Simulation summary

[r2SCAN+rVV10] triclinic InSbSiSe5 in No. 2: density = 5.01 g/cm³, E_compound − E_competing phases = 12 meV/atom, cohesion energy = 3.46 eV/atom
[r2SCAN+U] rhombohedral Cr(BF4)F2 in No. 160: density = 2.65 g/cm³, E_compound − E_competing phases = 86 meV/atom
[r2SCAN+rVV10] orthorhombic CuGa2RhS5 in No. 63: density = 4.42 g/cm³, E_compound − E_competing phases = 184 meV/atom, cohesion energy = 4.03 eV/atom, N(E_F) = 0.30 per eV per atom
[DFT (r2SCAN)] Ga3N2 in P-4m2: density = 6.05 g/cm³, E_compound − E_competing phases = 32 meV/atom, cohesion energy = 4.11 eV/atom, N(E_F) = 0.04 per eV per atom
[DFT (r2SCAN)] Co8Ni15B6 in Fm-3m: density = 8.52 g/cm³, E_compound − E_competing phases = 71 meV/atom, cohesion energy = 5.11 eV/atom, N(E_F) = 0.80 per eV per atom
[DFT (r2SCAN)] monoclinic Ge3WN6 in No. 11: density = 6.70 g/cm³, E_compound − E_competing phases = 86 meV/atom, cohesion energy = 5.00 eV/atom
[optB86b-vdW] Zn2ScAlS5 in R3m: density = 3.34 g/cm³, E_compound − E_competing phases = 95 meV/atom
[DFT (r2SCAN)] rhombohedral La5YGe4 in No. 146: density = 5.98 g/cm³, E_compound − E_competing phases = 37 meV/atom, cohesion energy = 4.81 eV/atom, N(E_F) = 0.51 per eV per atom
[DFT (r2SCAN)] La3O4 in C2/m: density = 6.32 g/cm³, cohesion energy = 6.80 eV/atom
[r2SCAN+rVV10] monoclinic SiSb4 in No. 11, spin polarization neglected: density = 5.77 g/cm³, cohesion energy = 3.15 eV/atom, N(E_F) = 0.075 per eV per atom
[r2SCAN+rVV10] LaBi2ScO6 in P1: density = 7.87 g/cm³, E_compound − E_competing phases = 43 meV/atom, cohesion energy = 5.64 eV/atom
[DFT-PBEsol] hexagonal dichromium nitride: density = 6.99 g/cm³, E_compound − E_competing phases = -25 meV/atom, N(E_F) = 1.00 per eV per atom; vs expt.: density 6.51 g/cm³ (hexagonal, theoretical)
[DFT (r2SCAN)] K2Cu4Fe2S5 in Cmmm: density = 4.26 g/cm³, E_compound − E_competing phases = 75 meV/atom, cohesion energy = 3.83 eV/atom, N(E_F) = 0.30 per eV per atom
[DFT (r2SCAN)] rhombohedral W2Fe3Co in No. 166: density = 13.00 g/cm³, E_compound − E_competing phases = 216 meV/atom, cohesion energy = 5.65 eV/atom, N(E_F) = 1.16 per eV per atom
[r2SCAN+D4] trigonal TeS in No. 152: density = 4.53 g/cm³, E_compound − E_competing phases = 50 meV/atom
[DFT (r2SCAN)] monoclinic Ta2NiH3 in No. 9: density = 13.34 g/cm³, E_compound − E_competing phases = 23 meV/atom, cohesion energy = 4.78 eV/atom, N(E_F) = 0.41 per eV per atom